Computed values

With r2SCAN meta-GGA, we obtain for Te on Si's site next to interstitial N in diamond cubic Si in Fd-3m (charge +1) (remark: such values missed their lab check; one k-point can split like atoms by about 0.3 eV; the frozen core may make Si's shifts 10 to 20% too large) an initial-state Si 2p binding-energy shift from the perfect crystal (one atom 4.4 Å from the defect's centre, the lower in value of 2 sorts there) of 0.16 eV, an initial-state Si 2p binding-energy shift from the perfect crystal (one atom 4.4 Å from the defect's centre, the higher in value of 2 sorts there) of 0.72 eV, an initial-state Si 2p binding-energy shift from the perfect crystal (mean over 2 atoms 4.5 Å from the defect's centre) of 0.37 eV, an initial-state Si 2p binding-energy shift from the perfect crystal (mean over 2 atoms 4.8 Å from the defect's centre) of -0.06 eV, an initial-state Si 2p binding-energy shift from the perfect crystal (mean over 2 atoms 5.0 Å from the defect's centre) of 0.35 eV and an initial-state Si 2p binding-energy shift from the perfect crystal (one atom 5.5 Å from the defect's centre) of 0.18 eV.

With r2SCAN meta-GGA, we obtain for As incorporated on the N sublattice in beta-Si$_{3}$N$_{4}$ (charge state 0, at the N site coordinated by 3 Si at 1.73–1.74 Å) (remark: such values missed their lab check; the frozen core may make Si's shifts 10 to 20% too large) an initial-state Si 2p binding-energy shift from the perfect crystal (mean over 2 atoms 2.2 Å from the defect's centre, the lower in value of 2 sorts there) of -0.39 eV, an initial-state Si 2p binding-energy shift from the perfect crystal (one atom 2.2 Å from the defect's centre, the higher in value of 2 sorts there) of -0.14 eV, an initial-state Si 2p binding-energy shift from the perfect crystal (one atom 2.9 Å from the defect's centre) of 0.16 eV, an initial-state Si 2p binding-energy shift from the perfect crystal (mean over 2 atoms 3.4 Å from the defect's centre) of 0.11 eV and an initial-state Si 2p binding-energy shift from the perfect crystal (mean over 2 atoms 4.2 Å from the defect's centre) of -0.18 eV.

Calculations on Ta incorporated on the Si sublattice in 4H-SiC (4H, q = +1, Si site (4 × C at 1.88–1.89 Å)) with r2SCAN meta-GGA (remark: such values missed their lab check; the frozen core may make Si's shifts 10 to 20% too large) yield an initial-state Si 2p binding-energy shift from the perfect crystal (mean over 9 atoms 3.1 Å from the defect's centre) of 0.49 eV and an initial-state Si 2p binding-energy shift from the perfect crystal (mean over 3 atoms 3.2 Å from the defect's centre) of 0.50 eV.

With r2SCAN meta-GGA, we obtain for Zr on Si's site next to interstitial H in α-quartz SiO2 in P3221 (charge +1) (remark: such values missed their lab check; the frozen core may make Si's shifts 10 to 20% too large) an initial-state Si 2p binding-energy shift from the perfect crystal (one atom 2.6 Å from the defect's centre) of 1.42 eV, an initial-state Si 2p binding-energy shift from the perfect crystal (one atom 3.6 Å from the defect's centre) of 0.59 eV, an initial-state Si 2p binding-energy shift from the perfect crystal (one atom 3.9 Å from the defect's centre, the lower in value of 2 sorts there) of 0.84 eV, an initial-state Si 2p binding-energy shift from the perfect crystal (one atom 3.9 Å from the defect's centre, the higher in value of 2 sorts there) of 0.91 eV, an initial-state Si 2p binding-energy shift from the perfect crystal (one atom 4.1 Å from the defect's centre) of 0.58 eV and an initial-state Si 2p binding-energy shift from the perfect crystal (one atom 4.3 Å from the defect's centre) of 0.92 eV.

With r2SCAN meta-GGA, we obtain for interstitial F in zinc-blende SiGe in F-43m (an ordered alloy, charge +1) (remark: such values missed their lab check; metastable, as the same atoms form a lower defect; one k-point can split like atoms by about 0.3 eV; the frozen core may make Si's shifts 10 to 20% too large) an initial-state Si 2p binding-energy shift from the perfect crystal (one atom 1.7 Å from the defect's centre) of 1.13 eV, an initial-state Si 2p binding-energy shift from the perfect crystal (mean over 2 atoms 3.2 Å from the defect's centre) of 0.30 eV, an initial-state Si 2p binding-energy shift from the perfect crystal (one atom 3.3 Å from the defect's centre) of 0.32 eV, an initial-state Si 2p binding-energy shift from the perfect crystal (mean over 2 atoms 4.0 Å from the defect's centre) of 0.29 eV and an initial-state Si 2p binding-energy shift from the perfect crystal (mean over 2 atoms 4.1 Å from the defect's centre) of 0.29 eV.

Calculations on a pair made of H in an interstitial position and O on the N site in sinoite (Si$_{2}$N$_{2}$O) (charge state 0) with r2SCAN meta-GGA (remark: such values missed their lab check; the frozen core may make Si's shifts 10 to 20% too large) yield an initial-state Si 2p binding-energy shift from the perfect crystal (one atom 0.7 Å from the defect's centre) of -0.54 eV, an initial-state Si 2p binding-energy shift from the perfect crystal (one atom 3.0 Å from the defect's centre) of 0.18 eV, an initial-state Si 2p binding-energy shift from the perfect crystal (one atom 3.4 Å from the defect's centre) of 0.12 eV and an initial-state Si 2p binding-energy shift from the perfect crystal (one atom 5.1 Å from the defect's centre) of -0.14 eV.